Calculated properties

r²SCAN gives Y3Sc [P63/mmc] a compression modulus of 44 GPa.
r²SCAN predicts that IrMn3Ta2 [P63/mmc] has a compression modulus of 172 GPa.
r²SCAN predicts that Mg2CdZn2S5 [Cm] has a compression modulus of 66 GPa.
r²SCAN+rVV10 gives Ga3LiAs2Te2 [P-4m2] a compression modulus of 48 GPa.
r²SCAN predicts that Pr6ZnN4 [Cmcm] has a compression modulus of 88 GPa.
r²SCAN gives LuLiCs2Cl6 [Fm-3m] a compression modulus of 24 GPa.
r²SCAN gives Cr3Mo4 [I4/mmm] a compression modulus of 181 GPa.
r²SCAN+U gives TiAlFeO5 [Cmc21] a compression modulus of 201 GPa.
r²SCAN predicts that Ta2Nb [Fmmm] has a compression modulus of 194 GPa.
r²SCAN+D4 gives Li2TeI6 [R-3] a compression modulus of 13 GPa.
r²SCAN+rVV10 gives CdSb2S4 [C2/m] a compression modulus of 29 GPa.
r²SCAN gives GaY2P [Cmcm] a compression modulus of 79 GPa.
r²SCAN gives Cr2CeB6 [Immm] a compression modulus of 249 GPa.
r²SCAN predicts that TlHo3 [Pm-3m] has a compression modulus of 53 GPa.
r²SCAN+U gives V2Sr2BaO8 [R-3m] a compression modulus of 87 GPa.
GGA-PBEsol predicts that Al2Ca3As4 [C2/c] has a compression modulus of 53 GPa.
r²SCAN predicts that Hf2Sn [Pnma] has a compression modulus of 121 GPa.
r²SCAN gives Mo4W4V [Fmmm] a compression modulus of 287 GPa.
r²SCAN gives NaSr7Rh8Te8O48 [C2] a compression modulus of 97 GPa.
r²SCAN+rVV10 gives α-Nb2C [Pnma] a compression modulus of 243 GPa.
r²SCAN+rVV10 gives ZrSc8N6 [R-3] a compression modulus of 136 GPa.
r²SCAN predicts that PtCs [P63/mmc] has a compression modulus of 31 GPa.
r²SCAN predicts that MgPd2Si [Cmcm] has a compression modulus of 120 GPa.
r²SCAN gives BaSiN2 [Cmce] a compression modulus of 103 GPa.